First-principles data

Formula & Case & Method & Remark & Initial-state chemical shift of the In 1s binding energy from its mean in the defect-free film [eV] & Defect-induced initial-state shift in the In 1s binding energy of the same atom [eV] \\
\hline
low-density amorphous structure of InGaZnO₄ at 5.53 grams per cubic centimetre & In atom (with a share of the trapped electrons; neighbours O at 2.08, 2.12, 2.29 and 2.45 Å; nearest metal In at 2.75 Å; 1.55 Å from the defect) at an O vacancy (charge 0; the missing O was bonded to 2 In and 1 Ga; nearest metals In at 1.5 Å, In at 2.0 Å, Ga at 2.9 Å, Ga at 3.2 Å and In at 3.2 Å) & r2SCAN & not checked against measurements; a learned potential made the glass; with the core hole its sign may differ & 0.26 & 0.44 \\